{"compound": "freestanding (011)-oriented ZrO2 thin film 8 cation layers thick, cut from the ferroelectric orthorhombic Pca2_1 phase", "system": "substitutions of 2 N for 3 O on both sides, 1 per 38 Å² cell on each, polar c-axis", "method": "r2SCAN+rVV10", "remark": "not checked against measurements", "deviation of the cation interplanar spacing d_1,2 from its bulk value (planes indexed from the surface with positive polarization charge) [%]": -9.1, "deviation of the cation interplanar spacing d_2,3 from its bulk value (planes indexed from the surface with positive polarization charge) [%]": 1.0, "deviation of the cation interplanar spacing d_3,4 from its bulk value (planes indexed from the surface with positive polarization charge) [%]": -4.9, "deviation of the cation interplanar spacing d_4,5 from its bulk value (planes indexed from the surface with positive polarization charge) [%]": 2.8, "deviation of the cation interplanar spacing d_5,6 from its bulk value (planes indexed from the surface with positive polarization charge) [%]": 2.4, "deviation of the cation interplanar spacing d_6,7 from its bulk value (planes indexed from the surface with positive polarization charge) [%]": -2.2}